rutile SnO2 (space group P42/mnm), -1% biaxial strain in the (110) plane
functional: HSEsol
calculated E_gap: 2.98 eV
experiment: unstrained SnO2 (P42/mnm): band gap = 3.5 eV (approximate)

EuH2 (space group Fm-3m)
functional: DFT-PBEsol
total magnetic moment per atom: 2.31 μB per atom

Cd6S3SeTe2 (space group P3m1), +4.5% biaxial strain in the (0001) plane, other dimensions held
functional: Stillinger-Weber (force field)
strain energy: 40.64 meV/atom
average in-plane normal stress (+ tensile, − compressive): 4.838 GPa

HfZr3O8 (space group P-4m2), +1.5% biaxial strain in the (001) plane
functional: DFT-PBE
a: 3.668 Å
lattice parameter c: 10.48 Å
mass density: 6.834 g/cm3
avg. NN distance rNN: 2.090 Å
minimum first-shell distance around Hf: 2.083 Å
longest Hf bond length in the first coordination shell: 2.083 Å

WHfO5 (space group Pmn2_1), +2% biaxial strain in the (010) plane, other dimensions held
functional: DFT-PBE
me*: 0.76 m₀

B2NP (space group R3m)
functional: DFT-PBE
directionally averaged hole effective mass (harmonic mean): 0.302 m₀
G_VRH: 182.9 GPa
E_VRH: 426.6 GPa
elastic stiffness coefficient c11: 424.9 GPa
elastic stiffness coefficient c12: 99.20 GPa

AuNi7 (space group Fm-3m), on the lattice of CuNi7
functional: DFT (r2SCAN)
electronic DOS in a window of about ±0.2 eV centered on the Fermi energy: 1.277 states/eV per atom
electron spin polarization in an energy window around EF: -80.36 %
G_VRH: 112.8 GPa
E_VRH: 300.6 GPa
elastic stiffness coefficient c11: 394.6 GPa
elastic stiffness coefficient c12: 252.2 GPa

Ti3C2 MXene (space group P6_3/mmc), at 8 GPa
functional: DFT-PBE
remark: doubtful
electronic DOS in a window of about ±0.2 eV centered on the Fermi energy: 0.277 states/eV per atom

Ir3La (space group R-3m), at 16 GPa
functional: DFT (r2SCAN)
electronic DOS in a window of about ±0.4 eV centered on the Fermi energy: 0.802 states/eV per atom

Ag (space group R-3m), +1.5% uniaxial strain along [1-100]
functional: DFT (r2SCAN)
electronic DOS in a window of about ±0.2 eV centered on the Fermi energy: 0.267 states/eV per atom
average vF: 13.98 10⁵ m/s
longitudinal stress in uniaxial tension (+) or compression (−): 1.279 GPa

AlInO3 (space group Imma), -1% biaxial strain in the (010) plane
functional: CHGNet 0.3.0+D3(BJ) (machine-learned potential)
volume: 10.0 Å³ per atom

Zn2CuMgO4 (space group Cm)
functional: DFT-PBEsol
mass density: 4.996 g/cm3
avg. NN distance rNN: 1.951 Å
a: 11.75 Å
b: 3.239 Å
lattice parameter c: 5.603 Å
conventional unit cell angle β: 118.3 degrees

K2PtCl4 (potassium chloroplatinite) (space group P4/mmm)
functional: optB88-vdW
calculated E_gap: 1.77 eV

AlGa6N7 (space group C2/m), +0.5% biaxial strain in the (100) plane
functional: DFT-PBE
me*: 0.24 m₀

Zr3HfCN3 (space group Amm2), -2.4% uniaxial strain along [001]
functional: DFT-PBE
electronic DOS in a window of about ±0.2 eV centered on the Fermi energy: 0.268 states/eV per atom
strain energy: 11.96 meV/atom
longitudinal stress in uniaxial tension (+) or compression (−): -13.64 GPa

ordered AgI0.5Br0.5 (space group P4/nmm)
functional: GFN1-xTB (tight binding)
volume: 27.1 Å³ per atom

RhSi (rhodium monosilicide) (space group P2_1/c), -1.5% biaxial strain in the (001) plane
functional: DFT-PBE
remark: doubtful
strain energy: 7.018 meV/atom

In2TeSe (space group Cm), -0.8% uniaxial strain along [100]
functional: PBE+D4
remark: doubtful: the gap is so narrow that the bands may be inverted
me*: 0.06 m₀

NiF2 (nickel difluoride), nanosheet
functional: DFT (LDA)
total magnetic moment per atom: 0.67 μB per atom

Zn4GeSi3N8 (space group P-4), +1.6% biaxial strain in the (110) plane, other dimensions held
functional: DFT (r2SCAN)
me*: 0.28 m₀

AlLiCs2I6 (space group P4/mmm)
functional: MACE-MPA-0 (machine-learned potential)
G_VRH: 7.21 GPa
E_VRH: 18.26 GPa
elastic stiffness coefficient c11: 31.36 GPa
elastic stiffness coefficient c12: 9.02 GPa
elastic stiffness coefficient c13: 7.66 GPa
elastic stiffness coefficient c33: 14.40 GPa

ordered Ta0.5Nb0.5P (space group Imm2)
functional: DFT (r2SCAN)
remark: without LO-TO splitting
highest optical phonon frequency at Γ: 400 cm^-1

Ga2In4P3As3 (space group Cm), -1.5% biaxial strain in the (001) plane
functional: HSE06@PBE
calculated minimum direct energy gap: 1.017 eV

Sn2NiCu3Ag2 (space group R3m)
functional: DFT-PBE
volume: 16.1 Å³ per atom